Calculated properties

Y on Sn's site in rutile SnO2 [P42/mnm] (charge +1, spin 1, about C2v symmetry, nucleus: Sn with 6 O at 2.04 to 2.09 Å, 3.66 Å from the atom with the most spin, mean of 4 alike) was studied in PBEsol on HSE06 geometries (remark: not a gapped ground state in this method), where its integrated spin magnetization in the atom's Voronoi volume equals -0.001 electrons.

Within HISS, Be on Ga's site next to a vacancy of Ga in wurtzite GaN [P63mc] (net spin 3 μB at charge -1 and 2 μB at charge -2, in a metastable form at charge -2) (remark: the spin is unsure; such values missed their lab check) is found to have an E$_{rel}$ (q = -1, from the q = -2 geometry) of 0.69 eV, a Huang-Rhys parameter for charge state -1, from the relaxed geometry of charge state -2 of 16, a 1D effective phonon energy ħΩ, charge -1, -1/-2 CCD of 37 meV, an E$_{rel}$ (q = -2, from the q = -1 geometry) of 0.72 eV, a Huang-Rhys parameter for charge state -2, from the relaxed geometry of charge state -1 of 16 and a 1D effective phonon energy ħΩ, charge -2, -1/-2 CCD of 40 meV.

Within ωB97X-D3(BJ), the gas-phase protolysis MnCp2 + PH3 → Mn(PH2)Cp + CpH (remark: a ground state's spin is unsure) is found to have a Mn–C interatomic distance for the bond that reacts in the first reactant of 2.39 angstrom, a Mn-C Mayer BO (reacting bond, reactant 1) of 1.41 and a Mn partial charge in the first reactant (Hirshfeld scheme) of 0.37 e.

Within r²SCAN, a barium–nitrogen defect pair (Ba$_{Hf}$–N$_{O}$) in monoclinic HfO$_2$ (q = -1, 3-fold coordinated O site, host O–Hf bond lengths 2.04–2.14 Å) (remark: such values missed their lab check, which had only other elements; the frozen core may make Hf's shifts 10 to 20% too large) is found to have a ΔE$_B$(Hf 4f) w.r.t. perfect bulk (initial-state approx., 1 atom, 2.4 Å from defect center) of -0.54 eV, a ΔE$_B$(Hf 4f) w.r.t. perfect bulk (initial-state approx., 1 atom, 2.5 Å from defect center) of -0.37 eV and a ΔE$_B$(Hf 4f) w.r.t. perfect bulk (initial-state approx., 1 atom, 3.4 Å from defect center) of -0.07 eV.

gaseous Rh(SiHCl2)Cl2 was studied in ωB97X-D3(BJ) (remark: a ground state's spin is unsure), where its permanent electric dipole moment (μ) equals 2.33 D.

gaseous SiF2(NiPr2) (name: (diisopropylamido)difluorosilicon) was studied in G0W0@ωB97X-D3(BJ)//ωB97X-D3(BJ) (remark: not checked against measurements), where its BE of occupied level 25 (levels counted from the highest, degeneracies grouped) equals 20.3 eV, its BE of occupied level 26 (levels counted from the highest, degeneracies grouped) equals 22.6 eV, its BE of occupied level 27 (levels counted from the highest, degeneracies grouped) equals 23.7 eV, its BE of occupied level 28 (levels counted from the highest, degeneracies grouped) equals 25.3 eV, its BE of occupied level 29 (levels counted from the highest, degeneracies grouped) equals 28.2 eV and its BE of occupied level 30 (levels counted from the highest, degeneracies grouped) equals 36.9 eV.

the step cyclo[C(CH$_3$)N(CH$_3$)SiHN(CH$_3$)]* → SiHN(C(CH$_3$)(NCH$_3$))(CH$_3$)* on the Ni(111) slab was studied in r2SCAN+rVV10//rev-vdW-DF2 (remark: the same calculation in rev-vdW-DF2 missed its lab check; a lower path, on which other bonds change too, may exist), where its energy barrier for the surface reaction from the adsorbed initial state equals 0.20 eV.

the Hf_Al defect 4.2 Å beneath the Al/Ru-terminated (110) surface of RuAl was studied in RPBE on rescaled rev-vdW-DF2 geometries (remark: the same calculation in rev-vdW-DF2 missed its lab check on pure metals), where its substitution energy of Hf for Al relative to bulk Hf and bulk Al equals -0.34 eV.

Within LC-ωPBE-D3(BJ)/SMD//B3LYP-D4, the solution-phase reaction H2O2 + Ge(OH)3(NHGeH3) → Ge(OH)3(OOH) + GeH3(NH2) (solvent: water) (undissociated solutes at 1 mol L⁻¹ in pure water, no explicit solvent molecules) (remark: checked against only a few measurements) is found to have a Gibbs free energy of reaction at 25 °C of 12.7 kJ/mol.

Within RPBE//r2SCAN+rVV10, the reaction OH(surface) + HF(g) → F(surface) + H2O(g) on α-quartz SiO2(10-10) with 7.6 vicinal silanols per nm², after replacing 7.6 OH per nm² by F (1.31 nm² cell) (remark: not checked against measurements) is found to have a mean reaction energy between zero coverage and this coverage of -0.28 eV and a coverage-averaged reaction energy, 5.4 nm⁻² → this coverage of -0.30 eV.

Within HSE06 on r2SCAN geometries, an O atom (bonded to 3 Ga; to 4 Ga without the defect; 3.03 Å from the defect) at an O vacancy holding one H (charge -1; as H on metal; the missing O was bonded to 3 Ga; nearest metals Ga at 1.9 Å, Ga at 2.0 Å, Ga at 2.5 Å, Ga at 2.9 Å and Zn at 3.0 Å) in amorphous Ga-Zn oxide (Ga:Zn = 5:1) (remark: such values missed their lab check; a learned potential made the glass; metals trap two of the electrons; includes a lasting rearrangement of the glass) is found to have a nuclear quadrupole coupling constant C_Q of ¹⁷O of 6.30 MHz.

The recoil ejection of SiHF from the surface of Si(110) with an on-top H monolayer (one per top Si) plus an additional 0.8 HF per nm² (1.25 nm² cell, 0 K, initial velocity along the outward normal given to the whole SiHF unit, which is anchored by 2 Si-Si bonds and whose Si sits 1.45 Å below the top atom) was studied in r2SCAN molecular dynamics (remark: not checked against measurements), where its est. post-escape outward K.E. of SiHF (recoil energy 6.557 eV) equals 0.13 eV and its est. post-escape outward K.E. of SiHF (recoil energy 6.918 eV) equals 0.67 eV.

interstitial O near the interface of amorphous HfO2 on monolayer MoS2 (0.4 Å into the monolayer MoS2 from interface 1, bonded to 3 Hf at charge +1, bonded to 3 Hf at charge -2) was studied in HISS (remark: one site in one model; includes a wider rearrangement of the stack; the defect moves or rebonds away from this site; not converged with the cell's size; its depth differs with its charge; the same calculation in HSE06 missed its lab check), where its effective correlation energy U (negative for negative-U behavior), charge state 0 equals 3.70 eV and its effective correlation energy U (negative for negative-U behavior), charge state -1 equals -2.44 eV.

Within DD-PBE0 on HSE06 geometries, the platinum interstitial in gallium arsenide GaAs (charge +1, spin 1/2, about C1 symmetry, nucleus: Ga with 4 As at 2.44 to 2.46 Å, 2.44 Å from the atom with the most spin) (remark: the isotropic part lacks core polarization) is found to have an isotropic hf interaction constant a of ⁶⁹Ga of -35.1 MHz and a ⁶⁹Ga anisotropic hyperfine parameter b (A∥ = a + 2b) of -1.22 MHz.

Within r2SCAN+rVV10, the band of the rock of CH3 bonded to N (the 2nd highest in wavenumber of 4 such; one mode per cell) at the reacting site after the step SiMe3(NMe2) → SiMe3* + NMe2* on Cu(100) (clean) (cell area 1.0 nm²) (remark: not checked against measurements; the product may have lower forms) is found to have an IR band intensity per simulation cell (electric field along the surface normal) of 0.0 km/mol.

A surface Ti atom (bonded to 3 O and H, and to Cl of the adsorbate; 0.6 Å above the adsorbate-free surface's top heavy atom) beside intact adsorbed TaCl5 on TiN(111), with a full layer of O in the places of the next N, and H on one O in three (coverage 1.08 per nm²) was studied in RPBE ΔSCF on r2SCAN+rVV10 geometries (remark: its lab check passed, but had no case like this; an idealized termination; a bond of the surface opens), where its Ti 2p3/2 chemical shift referenced to the substrate's own Ti 2p3/2 line equals 1.03 eV.